{"compound": "V_Ga near the SiO₂/Al₀.₂₅Ga₀.₇₅N interface on the polar faces of Al₀.₂₅Ga₀.₇₅N", "system": "1.2 Å into the Al₀.₂₅Ga₀.₇₅N from interface 2 (N-face (0001̄) Al₀.₂₅Ga₀.₇₅N against SiO₂), site bonded to 4 N", "method": "r2SCAN meta-GGA", "remark": "one site in one model; shallow levels aren't counted; the defect moves or rebonds away from this site; includes a wider rearrangement of the stack", "thermodynamically stable charge state for EF at the Al₀.₂₅Ga₀.₇₅N valence band maximum [e]": 3, "lowest-energy charge state with the Fermi level at the Al₀.₂₅Ga₀.₇₅N CBM [e]": -3}